Sn4S7O (R3) was studied in r²SCAN (remark: doubtful: the cell and its end members may not have kept one structure), where its energy of mixing from SnO2 and SnS2 in the Pa-3 structure equals 96.81 meV/atom.